Computed values

a-InGaZnO4 (cooling rate 3 K/ps), In atom (neighbours O at 2.03, 2.11 and 2.18 Å; H at 1.77 Å; nearest metal In at 3.06 Å; 1.77 Å from the defect) at an O vacancy holding one H (charge 0; as H on metal; the missing O was bonded to 3 In; nearest metals In at 2.1 Å, In at 2.1 Å, In at 2.2 Å, Zn at 2.9 Å and Ga at 3.5 Å) | r²SCAN (remark: not checked against measurements; a learned potential made the glass; it may ionize in a larger cell; this method's Ga and In couplings were 30 to 70% too small in two measured radicals; the isotropic part lacks core polarization; this form is never the stable one in HSE06) | ¹¹⁵In isotropic hyperfine coupling constant 425 MHz | smallest-magnitude principal value of the ¹¹⁵In hyperfine tensor 389 MHz | ¹¹⁵In HFCC (intermediate-magnitude principal component) 391 MHz | largest-magnitude eigenvalue of the In-115 hyperfine matrix 494 MHz